Computed values

Formula	Symmetry	Theory	Remark	Result
orthorhombic B2 Li5 N4 Na1	#65	the RPA on formation and cohesion (on PBEsol's orbitals)	-	formation energy in the random phase approximation -0.84 eV/atom; RPA atomization energy per atom 4.06 eV/atom
antiperovskite La3SnC	-	the RPA on formation and cohesion (on PBEsol's orbitals)	from white Sn	formation energy in the random phase approximation -0.51 eV/atom